DFT results

- bulk diffusion of Sb in fcc Rh: RPBE (remark: the same calculation in r2SCAN missed its lab check) energy difference between substitutional Sb and the most stable state of Sb there 0.00 eV, relative energy of the substitutional Sb–vacancy pair on Rh sites, referenced to the most stable Sb state there 1.30 eV